First-principles data

formula; space group; functional; ionisation energy [eV]
(011)-oriented CsGeI₃ surface; P2₁2₁2₁; DFT (r2SCAN); 5.67
(110)-oriented NaBaTaTcO₆ surface; F4̄3m; DFT (r2SCAN); 4.91